Simulation summary

According to PBE, MnTmSi [Pnma, No. 62] has a volume of 17.8 Å³/atom.